Calculated properties

Sn₃Ta₇O₂₀ (C2/c, no. 15) by DFT-r2SCAN (remark: the magnetic order is undecided) => net magnetic moment 0.03 μB/atom
Cs3TaTe4 (Pnma) by r²SCAN+rVV10 => net magnetic moment 0.00 μB/atom
MgB₁₂C₂ (Imma, no. 74) by DFT-r2SCAN => net magnetic moment 0.00 μB/atom
CuMgZnInTe4 (I-4) by r²SCAN+rVV10 => net magnetic moment 0.00 μB/atom